GGA-PBE run on MoVSe4 (P2_1/m, monoclinic) (remark: doubtful: it includes the strain energy of another functional's geometry) finished: ΔHf = -0.6 eV per atom
WC run on InAgO (Cmme) (remark: doubtful: it includes the strain energy of another functional's geometry) finished: ΔHf = -0.3 eV per atom
DFT-LDA run on ZnCdSeTe (Pmm2, orthorhombic) finished: ΔHf = -0.5 eV per atom
GGA-PBE run on GaInCu2O4 (Pmma, orthorhombic) finished: ΔHf = -1.2 eV per atom
GGA-PBE run on V2WS6, two-dimensional structure finished: ΔHf = -0.8 eV per atom
WC run on HgMgSeTe (Pmm2, orthorhombic) (remark: doubtful: it includes the strain energy of another functional's geometry) finished: ΔHf = -0.6 eV per atom
SCAN run on Al4Sb3As (P3m1) (remark: doubtful: it includes the strain energy of another functional's geometry) finished: ΔHf = -0.3 eV per atom
r2SCAN+rVV10 run on GeBi3SbTe7 (P3m1) (remark: doubtful: it includes the strain energy of another functional's geometry) finished: ΔHf = -0.2 eV per atom
PET-OMat-S (machine-learned potential) run on Cs3NaBrICl2 (P4/mmm, tetragonal) finished: ΔHf = -1.8 eV per atom
DFT-LDA run on c-ZrO2 (remark: doubtful: it includes the strain energy of another functional's geometry) finished: ΔHf = -3.9 eV per atom [measured: ZrO2 (baddeleyite, P21/c): formation enthalpy -1100.6 kJ/mol (298 K)]
GGA-PBE run on ZrVRe (Imma) (remark: doubtful: it includes the strain energy of another functional's geometry) finished: ΔHf = -0.4 eV per atom
PBE+U run on Ni2Te2O9 (Fdd2, orthorhombic) finished: ΔHf = -1.0 eV per atom